Task: estimate the r2SCAN ΔSCF on r2SCAN+rVV10 geometries result for an F atom (bonded to W; accepting an H bond from O; one of 5 alike) of intact adsorbed WF6 on hydroxylated α-Al2O3(0001), with 15.3 bridging OH per nm² (coverage 0.73 per nm²) (remark: its lab check passed, but had no case like this; a bond of the surface opens; less sure, as electrons probably drifted into a level that the hole pulls down).
Answer: core-level F 1s binding energy (from the vacuum level of the adsorbate-free surface, calibrated to one measured line) 689.33 eV